Simulation summary

ordered In$_{0.5}$Ga$_{0.5}$Sb in P3m1
functional: GGA-PBE
remark: doubtful
isotropic shear modulus μ (Hill approximation): 22.42 GPa
Young's modulus (Voigt–Reuss–Hill average): 56.57 GPa
elastic tensor component C$_{11}$: 71.34 GPa
elastic tensor component C$_{12}$: 26.06 GPa
elastic tensor component C$_{13}$: 18.55 GPa
elastic tensor component C$_{33}$: 87.02 GPa

CaY$_2$Te$_2$Se$_2$ in P2/m
functional: PET-OMat-S (machine-learned potential)
isotropic shear modulus μ (Hill approximation): 23.12 GPa
Young's modulus (Voigt–Reuss–Hill average): 57.15 GPa
highest zone-center phonon frequency of the computed cell: 209.7 1/cm
ΔH$_{mix}$ relative to CaY$_2$Te$_4$ (P2/m) and CaY$_2$Se$_4$ (P2/m): 5.215 meV atom⁻¹
Poisson's ratio ν$_H$ in the Hill approximation: 0.236
aggregate compressional wave velocity V$_P$: 3.785 km s⁻¹

In2PSb in R3m
functional: PET-OMAD-S (machine-learned potential)
isotropic shear modulus μ (Hill approximation): 21.45 GPa
Young's modulus (Voigt–Reuss–Hill average): 56.28 GPa
elastic tensor component C$_{11}$: 81.71 GPa
elastic tensor component C$_{12}$: 32.84 GPa
elastic tensor component C$_{13}$: 31.85 GPa
elastic tensor component C$_{33}$: 93.13 GPa

HfZrAu4 in C2/m
functional: PET-OMAD-S (machine-learned potential)
isotropic shear modulus μ (Hill approximation): 38.67 GPa
Young's modulus (Voigt–Reuss–Hill average): 107.3 GPa
Poisson's ratio ν$_H$ in the Hill approximation: 0.387
aggregate compressional wave velocity V$_P$: 3.598 km s⁻¹
aggregate shear-wave velocity V$_S$: 1.545 km s⁻¹
Debye temperature Θ$_D$ from the average sound velocity: 198.1 K

TiCrC$_2$ in R$\bar{3}$m
functional: SevenNet-l3i5 (machine-learned potential)
isotropic shear modulus μ (Hill approximation): 124.5 GPa
Young's modulus (Voigt–Reuss–Hill average): 320.4 GPa
elastic tensor component C$_{11}$: 407.5 GPa
elastic tensor component C$_{12}$: 171.7 GPa
elastic tensor component C$_{13}$: 179.1 GPa
elastic tensor component C$_{33}$: 385.3 GPa

Li$_4$Ga$_4$Al$_2$SnGe in Cm
functional: PET-OMat-S (machine-learned potential)
isotropic shear modulus μ (Hill approximation): 18.70 GPa
Young's modulus (Voigt–Reuss–Hill average): 49.16 GPa
highest zone-center phonon frequency of the computed cell: 304.8 1/cm
ΔH$_{mix}$ relative to Li$_2$Ga$_2$AlGe (P1) and Li$_2$Ga$_2$AlSn (P1): 3.954 meV atom⁻¹
Poisson's ratio ν$_H$ in the Hill approximation: 0.315
aggregate compressional wave velocity V$_P$: 4.126 km s⁻¹

GeTiO4 in Pmmm
functional: r2SCAN meta-GGA
isotropic shear modulus μ (Hill approximation): 130.1 GPa
Young's modulus (Voigt–Reuss–Hill average): 330.3 GPa

Zn$_3$Cd$_2$S$_3$Se$_2$ in Cm
functional: Stillinger-Weber (force field)
isotropic shear modulus μ (Hill approximation): 35.54 GPa
Young's modulus (Voigt–Reuss–Hill average): 91.24 GPa
highest zone-center phonon frequency of the computed cell: 442.4 1/cm
ΔH$_{mix}$ relative to Cd$_5$S$_3$Se$_2$ (Cm) and Zn$_5$S$_3$Se$_2$ (Cm): 15.14 meV atom⁻¹

MgZnSi$_2$O$_6$ in R3
functional: GGA-PBE
isotropic shear modulus μ (Hill approximation): 94.46 GPa
Young's modulus (Voigt–Reuss–Hill average): 241.9 GPa
elastic tensor component C$_{11}$: 410.3 GPa
elastic tensor component C$_{12}$: 142.2 GPa
elastic tensor component C$_{13}$: 71.15 GPa
elastic tensor component C$_{33}$: 301.9 GPa

NaLiTaNbO$_6$ in R3
functional: MACE-MPA-0 (machine-learned potential)
isotropic shear modulus μ (Hill approximation): 56.48 GPa
Young's modulus (Voigt–Reuss–Hill average): 142.2 GPa
elastic tensor component C$_{11}$: 182.2 GPa
elastic tensor component C$_{12}$: 49.22 GPa
elastic tensor component C$_{13}$: 56.72 GPa
elastic tensor component C$_{33}$: 195.1 GPa

MnFeIn4O8 in F-43m
functional: SevenNet-0 (machine-learned potential)
remark: not the ground state
isotropic shear modulus μ (Hill approximation): 40.53 GPa
Young's modulus (Voigt–Reuss–Hill average): 110.0 GPa
highest zone-center phonon frequency of the computed cell: 540.9 1/cm
ΔH$_{mix}$ relative to FeIn$_2$O$_4$ (Fd$\bar{3}$m) and MnIn$_2$O$_4$ (Fd$\bar{3}$m): -1.964 meV atom⁻¹
Poisson's ratio ν$_H$ in the Hill approximation: 0.356
aggregate compressional wave velocity V$_P$: 5.461 km s⁻¹

zinc-blende cadmium sulfide in F$\bar{4}$3m
functional: PET-MAD-S 1.6 (machine-learned potential)
isotropic shear modulus μ (Hill approximation): 14.44 GPa
Young's modulus (Voigt–Reuss–Hill average): 40.12 GPa
elastic tensor component C$_{11}$: 70.24 GPa
elastic tensor component C$_{12}$: 55.68 GPa
elastic tensor component C$_{44}$: 22.77 GPa
Poisson's ratio ν$_H$ in the Hill approximation: 0.390
expt.: CdS (hexagonal, P63mc): shear modulus = 15 GPa (polycrystal, 293 K), Young's modulus = 42 GPa (293 K, polycrystal average from single-crystal data), Poisson's ratio = 0.38 (polycrystal, 293 K)